DFT results

* ilmenite CdSnO3 in R-3, Re substituting for Cd, 1 in 8: MS-PBEl (remark: doubtful: the moment doesn't fit the electron count, so bands are partly filled on this k-mesh) total magnetization of the cell 2.612 Bohr magnetons, maximum site-projected spin moment 2.215 Bohr magnetons
* ordered Ge0.3Si0.7 in I-4m2, point defect V_Si (q = 0) (site 1 of 4), 50-atom supercell, Si-rich conditions: DFT-HSE06 (remark: doubtful: it includes the strain energy of another functional's geometry) defect formation energy 4.55 eV
* RaF2 in Fm-3m, (110) surface, 6.7 Å film: DFT-HSE06 γ_surf 0.41 J/m2
* Zn2ZrGe2 in Cmcm: DFT-PBEsol lowest optical-branch frequency at the BZ center (negative for an imaginary mode) 70.98 cm⁻¹
* La8AgCu2 in C2/m, (110) surface, 14.8 Å film: DFT-r2SCAN vacuum work function 2.65 eV
* Sr2CuGa in R3m, point defect Zr_Sr (site 1 of 2), substitution level 1/14: r2SCAN+D3(BJ)-ATM average DOS within approximately ±0.4 eV of the Fermi level 0.757 states/eV per atom
* Ni2CuAl4 in R-3m: rMS-RPBEl (remark: doubtful: it includes the strain energy of another functional's geometry) formation energy -0.49 eV/atom
* BaSbAsO6(11-20) surface in P312, 10.3 Å slab: DFT-r2SCAN average nearest-neighbour interatomic distance 1.921 Å, z_max − z_min of the slab's atomic positions 9.847 Å, min. internuclear distance 1.648 Å
* Pd5Au4Ag2 in P-1, (100) surface, 4.8 Å film: DFT-PBEsol vacuum work function 5.31 eV
* Ta4CoP in I422: DFT-HSE06 average DOS within approximately ±0.4 eV of the Fermi level 0.348 states/eV per atom
* Cu2GeS2Se(0 1 0) surface in Imm2, 5.6 Å slab: DFT (LDA) IP 5.07 eV
* IrCo5Ni in I4mm: DFT-r2SCAN cell length a 2.566 Å, unit-cell edge length c 24.25 Å